a-SiO₂ slab with 4.1 surface OH per nm², reaction OH* + iPrOH → OiPr* + H2O (iPrOH = isopropanol), cell footprint 1.45 nm² / r²SCAN+rVV10 (remark: one patch of a glass that a learned potential made; the slab has a lower form) / Si–O bond length of the newly formed bond in the product 1.62 Å / H–O bond length of the newly formed bond in the product 0.98 Å
bare amorphous Al2O3, reaction SiMe3(NMe2) → SiMe3* + NMe2* (SiMe3(NMe2) = (dimethylamino)trimethylsilane), 1.11 nm² cell / r²SCAN+rVV10 (remark: one patch of a glass that a learned potential made) / Si–O bond length of the newly formed bond in the product 1.71 Å / N–Al bond length of the newly formed bond in the product 1.80 Å
Si(111), with one OH on each top Si atom, reaction O-H* + SiMe3(NMe2) → O-SiMe3* + HNMe2 (first ligand exchange), cell cross-section 1.15 nm² parallel to the surface / r²SCAN+rVV10 / length of the newly formed Si-O bond in the product 1.65 Å
amorphous InGaZnO₄ with an areal OH density of 6.9 groups/nm², reaction O-H* + SiMe3(NMe2) → O-SiMe3* + HNMe2 (first ligand exchange), cell cross-section 1.16 nm² parallel to the surface / r²SCAN+rVV10 (remark: one patch of a glass that a learned potential made) / length of the newly formed Si-O bond in the product 1.67 Å
hydroxylated wurtzite ZnO(0001), with 5.6 bridging OH per nm², reaction O-H* + SiMe3(NMe2) → O-SiMe3* + HNMe2 (first ligand exchange), 1.08 nm² cell / r²SCAN+rVV10 (remark: the polar slab has an unscreened field) / length of the newly formed Si-O bond in the product 1.63 Å
β-Si₃N₄(0001) with a mixed termination of 6.0 OH nm⁻² and 6.0 NH nm⁻², etch step (*N)2(*NH)Si(OH) + H2O(g) → (*N)2Si(OH)2···*NH2 (H2O adding across the Si-N back bond (to *NH)), computational cell spanning 1.50 nm² in the surface plane / r²SCAN+rVV10 (remark: the surface is metastable, as it has a lower form) / new Si-O bond length in the product 1.77 Å / new N-H bond length in the product 1.03 Å
a-HfO₂ slab with 6.7 surface OH per nm², reaction O-H* + SiH4 → O-SiH3* + H2, cell footprint 1.19 nm² / r²SCAN+rVV10 (remark: one patch of a glass that a learned potential made) / Si–O bond length of the newly formed bond in the product 1.67 Å
amorphous Si2N2O with 1.7 NH2, 3.4 OH and 3.4 NH per nm², reaction O-H* + Si3H8 → O-SiH(SiH3)2* + H2, 1.18 nm² cell / r²SCAN+rVV10 (remark: its edge-sharing tetrahedra may be unusually reactive; one patch of a glass that a learned potential made; the slab has a lower form) / Si–O bond length of the newly formed bond in the product 1.65 Å